{"compound": "epsilon-tungsten hemicarbide", "system": "-0.75% (0001) biaxial strain", "method": "rSCAN", "density of states within about 0.2 eV of the Fermi level [states/eV per atom]": 0.549, "energy relative to the unstrained cell [meV/atom]": 2.196, "mean in-plane stress, positive in tension [GPa]": -3.890}